## diamond cubic Si (space group Fd3̄m), indium at a substitutional site complexed with tin at a substitutional site, charge 0, spin 1/2, about C3v symmetry, nucleus: Si with 3 Si at 2.33 to 2.35 Å and 1 In at 2.51 Å, 4.14 Å from the atom with the most spin, mean of 3 alike
PBEsol on HSE06 geometries results
remark: the isotropic part lacks core polarization
isotropic ²⁹Si hyperfine coupling a: -0.77 MHz
axial ²⁹Si hyperfine coupling b (A∥ = a + 2b): -3.35 MHz

## 4H-SiC (space group P63mc), C on Si's site next to a vacancy of Si, 4H polytype, charge -1, spin 3/2, on the hexagonal site of Si and the quasi-cubic site of Si, about Cs symmetry, nucleus: Si with 4 C at 1.82 to 1.90 Å, 3.79 Å from the atom with the most spin, mean of 2 alike
HSE06 results
remark: the isotropic part lacks core polarization
isotropic ²⁹Si hyperfine coupling a: 10.2 MHz
axial ²⁹Si hyperfine coupling b (A∥ = a + 2b): -0.19 MHz

## β-N₄Si₃ (space group P6₃/m), vacant nitrogen site complexed with interstitial hydrogen, charge -1, spin 1/2, on the N site with 3 Si at a mean 1.74 Å, about C1 symmetry, nucleus: Si with 1 H at 1.58 Å and 3 N at 1.74 to 1.77 Å, with the most spin
HSE06 results
remark: this charge is never the stable one; the isotropic part lacks core polarization
isotropic ²⁹Si hyperfine coupling a: -525 MHz
axial ²⁹Si hyperfine coupling b (A∥ = a + 2b): -32.1 MHz